- solid Zr(C17H33N2Si2)(Me) (C17H33N2Si2 has SMILES CC(C)(C)[N-][Si](C)(C)c1ccc[c-]1[Si](C)(C)[N-]C(C)(C)C), molecular crystal, space group P21/c, 4 formula units per primitive cell: rev-vdW-DF2 density 1.320 g/cm³, lattice constant along the unique axis 12.909 Å